Computed values

DFT (PBEsol) gives cubic ordered Hf0.75Ti0.25Zn in Im-3m a transverse sound velocity vt of the polycrystalline aggregate of 2.258 km/s and a θD from elastic constants of 294.1 K.

DFT (PBEsol) gives SrLuAuS3 in Cmcm a transverse sound velocity vt of the polycrystalline aggregate of 1.844 km/s and a θD from elastic constants of 221.7 K.

MACE-MPA-0 (machine-learned potential) predicts that rhombohedral Cr3MoRu2 in R-3m has a transverse sound velocity vt of the polycrystalline aggregate of 3.341 km/s and a θD from elastic constants of 473.5 K.

HISS predicts that triclinic RbCdIrBr5Cl in P1 has a transverse sound velocity vt of the polycrystalline aggregate of 1.237 km/s and a θD from elastic constants of 127.3 K.

DFT-LDA gives orthorhombic Ca2SnTe3 in Immm a transverse sound velocity vt of the polycrystalline aggregate of 2.218 km/s and a θD from elastic constants of 235.4 K.

PET-OMat-S (machine-learned potential) predicts that Ca2Cd2SiGe in Imma has a transverse sound velocity vt of the polycrystalline aggregate of 2.463 km/s and a θD from elastic constants of 282.3 K.

HSE06 hybrid DFT predicts that orthorhombic ordered Mg0.4Cd0.4Zn0.2Se in Imm2 has a transverse sound velocity vt of the polycrystalline aggregate of 2.020 km/s and a θD from elastic constants of 225.9 K.

MACE-MPA-0 (machine-learned potential) predicts that monoclinic K3HfZr2Te6 in Cm has a transverse sound velocity vt of the polycrystalline aggregate of 1.747 km/s and a θD from elastic constants of 182.3 K.

SevenNet-0 (machine-learned potential) predicts that monoclinic Cd2Mg2HgZnS6 in Cm has a transverse sound velocity vt of the polycrystalline aggregate of 2.100 km/s and a θD from elastic constants of 242.6 K.

DFT (PBEsol) gives La2Al2O2Se3S in Pmc21 a transverse sound velocity vt of the polycrystalline aggregate of 2.738 km/s and a θD from elastic constants of 340.6 K.

HSE06 hybrid DFT predicts that orthorhombic CsAuZnTe2 in Cmme has a transverse sound velocity vt of the polycrystalline aggregate of 0.927 km/s and a θD from elastic constants of 94.03 K.

MACE-MPA-0 (machine-learned potential) gives SnPbGe7Si in Cm a transverse sound velocity vt of the polycrystalline aggregate of 2.178 km/s and a θD from elastic constants of 245.8 K.